DFT results

formula; space group; functional; result
rhombohedral TaHf3Sc3N8; R-3m, no. 166; r2SCAN; "closest Ta–N contact distance 2.11 Å; closest Hf–N contact distance 2.22 Å; closest Sc–N contact distance 2.25 Å"
orthorhombic V2NbSi; Cmcm, no. 63; r2SCAN; "closest V–Si contact distance 2.42 Å; closest Nb–Si contact distance 2.61 Å"
monoclinic Na2RbGeF8; P2/m, no. 10; r2SCAN; "closest Ge–F contact distance 1.80 Å; closest F–F contact distance 1.94 Å; closest Na–F contact distance 2.26 Å; closest Rb–F contact distance 2.79 Å"
orthorhombic BeY2O4; Pnma, no. 62; r2SCAN; "closest Be–O contact distance 1.53 Å; closest Y–O contact distance 2.21 Å"
Ca3NbN3; Cmcm; r2SCAN; "closest Nb–N contact distance 1.94 Å; closest Ca–N contact distance 2.44 Å"
monoclinic LaTl5Se4; C2/m, no. 12; r2SCAN+rVV10; "closest Tl–Se contact distance 2.94 Å; closest La–Se contact distance 2.99 Å"
tetragonal Ru3VTa4; P4/mmm, no. 123; r2SCAN; "closest Ta–Ru contact distance 2.71 Å; closest Ta–V contact distance 2.71 Å"
WFeNiIr; I-4m2; r2SCAN; "closest Ni–Ir contact distance 2.63 Å; closest W–Fe contact distance 2.63 Å"
monoclinic NbON; P21/m, no. 11; r2SCAN; "closest Nb–N contact distance 1.99 Å; closest Nb–O contact distance 2.02 Å"
orthorhombic Al11Ca28; Imm2, no. 44; r2SCAN; closest Ca–Al contact distance 3.12 Å
monoclinic Pt2Sc6S; P21/c, no. 14; r2SCAN; "closest Sc–S contact distance 2.49 Å; closest Sc–Pt contact distance 2.65 Å"
monoclinic SrC2; C2/m, no. 12; r2SCAN; "closest C–C contact distance 1.25 Å; closest Sr–C contact distance 2.76 Å"